First-principles data

At the PBEsol on HSE06 geometries level, the point defect Ir_In in bixbyite In2O3 (Ia-3, no. 206) (charge +1, spin 1/2, on the In site with 6 O at a mean 2.18 Å, about Ci symmetry, nucleus: In with 6 O at 2.13 to 2.24 Å, 3.35 Å from the atom with the most spin, mean of 2 alike) shows a CQ(¹¹⁵In) of 132 MHz and a local spin population from Voronoi analysis of -0.001 electrons.